Simulation summary

With PBEsol, we obtain for Fe<sub>16</sub>MnPd<sub>6</sub>V (Fmmm) (remark: doubtful: the cell and its end members may not have kept one structure) an energy of mixing ΔE<sub>mix</sub> (reference states: MnFe<sub>8</sub>Pd<sub>3</sub> and VFe<sub>8</sub>Pd<sub>3</sub>, both in space group Pmmm) of 7.335 meV/atom.